First-principles data

1. LuBi2O4Cl (space group P4/mmm), holes: HSE06 + spin-orbit coupling Seebeck coefficient S at T = 900 K and doping concentration 1e+18 cm⁻³ 736 μV/K, Seebeck coefficient S at T = 900 K and doping concentration 1e+19 cm⁻³ 538 μV/K, Seebeck coefficient S at T = 900 K and doping concentration 1e+20 cm⁻³ 342 μV/K, Seebeck coefficient S at T = 900 K and doping concentration 1e+21 cm⁻³ 165 μV/K
2. Cu2SnSe2S (space group Cmc21): HSE06 + spin-orbit coupling intrinsic electron or hole concentration at 300 K 9.7e+14 cm^-3, intrinsic electron or hole concentration at 600 K 2.1e+17 cm^-3, intrinsic electron or hole concentration at 900 K 1.9e+18 cm^-3
3. InGaAs2 (space group I-42d): r2SCAN+rVV10 and r2SCAN average electronic permittivity εel 12.25
4. ZnBeSe2 (space group P-4m2), hole transport: HSE06 + spin-orbit coupling Seebeck coefficient S at T = 900 K and doping concentration 1e+18 cm⁻³ 650 μV/K, Seebeck coefficient S at T = 900 K and doping concentration 1e+19 cm⁻³ 454 μV/K, Seebeck coefficient S at T = 900 K and doping concentration 1e+20 cm⁻³ 268 μV/K, Seebeck coefficient S at T = 900 K and doping concentration 1e+21 cm⁻³ 123 μV/K
5. Ba2CaTeO6 (space group Fm-3m), electrons: HSE06 + spin-orbit coupling Seebeck coefficient S at T = 900 K and doping concentration 1e+18 cm⁻³ -536 μV/K, Seebeck coefficient S at T = 900 K and doping concentration 1e+19 cm⁻³ -340 μV/K, Seebeck coefficient S at T = 900 K and doping concentration 1e+20 cm⁻³ -159 μV/K
6. K2PrBr5 (space group Pnma): r2SCAN+rVV10 first-neighbor distance r(Pr–Br) 2.95 Å, first-neighbor distance r(K–Br) 3.29 Å
7. BaAu2SnSe3S (space group P1), at 300 K: r2SCAN+rVV10 frequency at 50% cumulative lattice thermal conductivity for 100 nm grains 27 1/cm, frequency at 90% cumulative lattice thermal conductivity for 100 nm grains 71 1/cm
8. MgCd4Se5 (space group I-4): r2SCAN+rVV10 and r2SCAN (remark: signs depend on the cell's orientation) e14 coefficient 0.18 C/m2, e15 coefficient 0.13 C/m2, e31 coefficient 0.14 C/m2, e36 coefficient 0.18 C/m2
9. CoBr2·2H2O (space group C2/m): r2SCAN+U+rVV10 maximum phonon frequency 3657 1/cm, highest LO phonon frequency at Γ 3657 1/cm, mean vibrational frequency 839 1/cm, Debye temperature from the mean phonon frequency 1610 K, maximum phonon gap 1872 1/cm, zero-point energy 156.1 meV atom⁻¹
10. Cu4ZrS4 (space group I-42m): r²SCAN static dielectric constant 10
11. Ba2ZnHfS5 (space group Cmc21): r2SCAN+rVV10 Hf rms displacement from equilibrium along a, ⟨u_a²⟩^(1/2), at 298 K 0.092 Å, square root of the b-axis mean-square displacement of Hf at 298 K 0.091 Å, Hf c-axis RMS displacement at 298 K 0.097 Å, S rms displacement from equilibrium along a, ⟨u_a²⟩^(1/2), at 298 K 0.090 Å, square root of the b-axis mean-square displacement of S at 298 K 0.098 Å, S c-axis RMS displacement at 298 K 0.102 Å
12. KCr(SO4)2 (space group P-3), at 300 K: r2SCAN+U lattice thermal conductivity along the a axis 3.0 W m-1 K-1, lattice contribution to the b-axis thermal conductivity 3.0 W m-1 K-1, LTC along the c-axis 0.68 W m-1 K-1